{"formula": "trigonal Hf6N2O", "sg": "P-31m, No. 162", "xc": "DFT-r2SCAN", "remark": "without LO-TO splitting", "highest-frequency Γ mode without LO–TO splitting [cm⁻¹]": 519}
{"formula": "orthorhombic Sr5BaSi2O10", "sg": "Fmm2, No. 42", "case": "-1.2% biaxial strain in the (001) plane", "xc": "DFT-r2SCAN", "remark": "without LO-TO splitting", "highest-frequency Γ mode without LO–TO splitting [cm⁻¹]": 945}
{"formula": "tetragonal GaInAu2Se4", "sg": "I-4, No. 82", "xc": "PET-OMat-S+D3(BJ) (machine-learned potential)", "remark": "without LO-TO splitting", "highest-frequency Γ mode without LO–TO splitting [cm⁻¹]": 226}
{"formula": "hexagonal Ti4GeC2Sb", "sg": "P-6m2, No. 187", "xc": "PET-OMAD-S (machine-learned potential)", "remark": "without LO-TO splitting", "highest-frequency Γ mode without LO–TO splitting [cm⁻¹]": 618}